{"compound": "wet OH⁻ etch of the Si-O bond of SiF3-OAl(OH)3⁻ (Al-silicate cluster)", "system": "plus 3 explicit H2O, etchant conc. 1 M, proceeding associatively", "method": "LC-ωPBE-D3(BJ)/SMD//B3LYP-D4", "remark": "this method missed its lab check; continuum solvation is poor at so high a charge; the metal has fewer neighbors than in many solids, so may react far more easily than its film; the metal may hold too few waters; forms with a further bridge, which can be much lower, were left out", "largest free energy barrier at 25 °C measured from the reactants or any preceding minimum [kJ/mol]": 70.5, "log10 of the pseudo-first-order Eyring rate constant per bond in s⁻¹ at 25 °C and 1 mol/L etchant": 0.4}